Simulation summary

## zinc-blende InAs, indium-site aluminum, charge-neutral
DFT-PBEsol results
distance from Al to As (the 4 nearest As): 2.50 Å